Computed values

crystal & space group & system & functional & remark & result \\
\hline
bixbyite In₂O₃ & Ia3̄ & Mg incorporated on the In sublattice adjacent to N incorporated on the O sublattice, most stable configuration of each charge state & HSE06 hybrid DFT & the supercell may bias an open shell's anisotropy; not checked against measurements & ΔEf (q = +2, EF = E_VBM) at a hydrostatic volume change ΔV/V0 = -1.5% 71 meV; ΔEf (q = +2, EF = E_VBM) at a hydrostatic volume change ΔV/V0 = +1.5% -79 meV; change in defect formation energy at -2% biaxial strain in the (001) plane, most favorable orientation, charge state +2, Fermi level at the VBM 27 meV; change in defect formation energy at +2% biaxial strain in the (001) plane, most favorable orientation, charge state +2, Fermi level at the VBM -130 meV; change in defect formation energy at -1% strain under uniaxial stress along [110] for charge state +2, most favorable orientation, Fermi level at the VBM -15 meV; change in defect formation energy at +1% strain under uniaxial stress along [110] for charge state +2, most favorable orientation, Fermi level at the VBM -29 meV \\
Cu_2 supported on CH₃-passivated Si(111), every top-layer Si atom capped by a single CH₃ & - & lowest-energy isomer identified, without surface reaction & GGA-PBEsol & the same calculation in r2SCAN+rVV10 missed its lab check; an atom lies within the surface; may include a change of the surface itself; the lowest form lies wholly beneath the top layer; a much lower form may have been missed; the flat form isn't level & cluster binding energy per atom vs. separated adatoms on the surface (positive = bound) 0.02 eV; detachment energy of one atom to an isolated adatom 0.04 eV; E_f/atom, referenced to the bulk metal 1.44 eV; Eb = (E_slab + n E_atom − E_cluster/slab)/n 2.64 eV \\